First-principles data

Ga1 Sb1 Sn1 in P-3m1 ([1-100] axis strained uniaxially by -3%) was studied in OFR2, where its volume equals 30 Å³ per atom.
Zr2Ir3Al2 in R-3m (on the lattice of Zr2Ir3In2) was studied in r²SCAN, where its density of states within about 0.2 eV of the Fermi level equals 0.314 states/eV per atom.